{"formula": "(110) AgZr2Sc2 surface", "sg": "I4/mmm", "case": "6.7-Å-thick slab", "xc": "r2SCAN", "calculated band gap E_g [eV]": 0.00}
{"formula": "Sr2ZnWO6", "sg": "I4/m", "case": "(100) surface, 11.1 Å film", "xc": "HSE06", "calculated band gap E_g [eV]": 4.04}
{"formula": "YNi2In", "sg": "P63/mmc", "case": "(10-10) surface, 3.8 Å film", "xc": "r2SCAN", "calculated band gap E_g [eV]": 0.00}
{"formula": "(010) Sc6Se5S surface", "sg": "C2/m", "case": "17.1-Å-thick slab", "xc": "r2SCAN", "calculated band gap E_g [eV]": 0.00}
{"formula": "(11-20) Sn3Cu2Au surface", "sg": "R-3", "case": "10.9-Å-thick slab", "xc": "HSEsol", "calculated band gap E_g [eV]": 0.00}
{"formula": "(100) AgAu3 surface", "sg": "I4/mmm", "case": "6.1-Å-thick slab", "xc": "HISS", "calculated band gap E_g [eV]": 0.00}
{"formula": "Mg2Cd3Se2Te3", "sg": "Cm", "xc": "r2SCAN+SOC", "calculated band gap E_g [eV]": 1.47}
{"formula": "Pd3Ta", "case": "(10-10)-oriented film, t_film ≈ 14 Å, surface ∥ parent {10-10}_hex, Pt replacing the outermost Pd", "xc": "HSEsol", "calculated band gap E_g [eV]": 0.00}